DFT results

Crystal  Symmetry  Functional  Relative energy E_rel (reference: Cm structure) [meV per atom]
zinc-blende SiGe  F-43m  optB88-vdW  10.05
zinc-blende CSi  -  DFT-r2SCAN  -302.6
MgZnO2  R-3m  SevenNet-l3i5 (machine-learned potential)  33.99